Ti2YLuO6 in P4/mmm, tetragonal by PBE => E_f -2.87 eV per atom
WMoS4 in P-6m2, hexagonal by PET-OMat-S (machine-learned potential) (remark: doubtful: it includes the strain energy of another functional's geometry) => E_f -0.83 eV per atom
In2AlPSb2 in P3m1 by PBEsol+D3(BJ) => E_f -0.06 eV per atom
NaLaPd10 in P6/mmm by LDA (remark: doubtful: it includes the strain energy of another functional's geometry) => E_f -0.24 eV per atom
HgSiNAs in P3m1, trigonal by MS2 (remark: doubtful: it includes the strain energy of another functional's geometry) => E_f 0.23 eV per atom
Ti6AlSiC4 in P-6m2 by PBE => E_f -0.85 eV per atom
ZrHf5N6 in P-3m1, trigonal by PBE => E_f -1.76 eV per atom
TaC (tantalum monocarbide) in P-62m, hexagonal by PBE => E_f -0.15 eV per atom [observed: TaC (Fm-3m): formation enthalpy -146.4 kJ/mol (single crystal, 298 K)]
Ga4InPAs4 in Cm, monoclinic by SevenNet-l3i5+D3(BJ) (machine-learned potential) => E_f -0.30 eV per atom
GeSi2O6 in C222, orthorhombic by r²SCAN (remark: doubtful: it includes the strain energy of another functional's geometry) => E_f -2.60 eV per atom
AlSc3N4 in P2/c, monoclinic by MACE-MPA-0 (machine-learned potential) => E_f -1.71 eV per atom
ZnLaPt2 in P4/mmm, tetragonal by LDA (remark: doubtful: it includes the strain energy of another functional's geometry) => E_f -0.67 eV per atom
Sn2In3 in Fmmm, orthorhombic by LDA => E_f 0.01 eV per atom
NbTaLi2O6 in C2, monoclinic by WC (remark: doubtful: it includes the strain energy of another functional's geometry) => E_f -2.64 eV per atom
PtTaS4 in P2/m, monoclinic by PBE+D3(BJ) => E_f -0.68 eV per atom
1T-platinum(IV) selenide by LDA => E_f -0.42 eV per atom